Computed values

With MS-PBEl, we obtain for Y8Ge5Te [I-4, no. 82] a density of states within about 0.4 eV of the Fermi energy of 0.669 states/eV per atom.

With DFT-LDA, we obtain for Ni6CoGe [Amm2, no. 38] (dopants far apart) a density of states within about 0.4 eV of the Fermi energy of 1.343 states/eV per atom, an electron spin polarization in an energy window around E_F of -41.47 %, a M_tot per cell of 7.175 μB and a largest local magnetic moment (spin contribution) of 1.676 μB.

With r²SCAN, we obtain for Al3Co3NbW [P4mm, no. 99] (remark: doubtful: a missing or small moment may come from starting with too little spin, or none) a density of states within about 0.4 eV of the Fermi energy of 0.816 states/eV per atom.

With HSE, we obtain for a V_{Y}× center in ZnCuIrY3Mg3 [P3, no. 143] (calculated in a cell of 27 atoms) a density of states within about 0.4 eV of the Fermi energy of 0.625 states/eV per atom.

With r²SCAN, we obtain for TiWCo6Al4 [Pmmm] a density of states within about 0.4 eV of the Fermi energy of 0.356 states/eV per atom, an electron spin polarization in an energy window around E_F of 62.24 % and a largest local magnetic moment (spin contribution) of 1.229 μB.

Calculations on a neutral Mg vacancy (next to 8 Ca and 6 Mg) in Ca3Mg2Al [P2/m] (48-atom cell) with r²SCAN yield a density of states within about 0.4 eV of the Fermi energy of 0.654 states/eV per atom.

With HSE, we obtain for PdSe [P42/mmc] a density of states within about 0.4 eV of the Fermi energy of 0.067 states/eV per atom.

With GGA-PBEsol, we obtain for a Ru_{Ir} center in IrLa3O7 [Cmcm, no. 63] (1/4 substitution) a density of states within about 0.4 eV of the Fermi energy of 0.351 states/eV per atom, an electron spin polarization in an energy window around E_F of -33.69 %, a M_tot per cell of 8.545 μB and a largest local magnetic moment (spin contribution) of 1.534 μB.